First-principles data

When a surface Ta atom (bonded to H and 10 Ta, and to Br of the adsorbate; 0.1 Å above the adsorbate-free surface's top heavy atom) beside reacted HBr (split into Br (on Ta) and H (on Ta)) on clean Ta(110) (at a coverage of 0.81/nm²) is calculated with r2SCAN on r2SCAN+rVV10 geometries (remark: other products may be lower), the Bader effective charge of tantalum in the ground state is 0.26 e and the final-state partial charge on Ta from Bader analysis, including the charge of the core hole is -0.43 e.